Computed values

HgCoPu2O8 (Cmmm) by r2SCAN+U → closest Pu–O contact distance 1.85 Å, closest Co–O contact distance 1.94 Å, closest Hg–O contact distance 2.04 Å
Ca2Pd5Zn2Bi (P4/mbm) by r2SCAN → closest Pd–Zn contact distance 2.50 Å, closest Ca–Zn contact distance 2.86 Å, closest Pd–Bi contact distance 2.92 Å
Sr2CuIn8 (P4/mmm) by r2SCAN → closest Cu–In contact distance 2.82 Å, closest In–In contact distance 2.96 Å, closest Sr–In contact distance 3.34 Å
Cs2ZnSiTe4 (Fddd) by r2SCAN+rVV10 → closest Si–Te contact distance 2.52 Å, closest Zn–Te contact distance 2.66 Å, closest Cs–Te contact distance 3.90 Å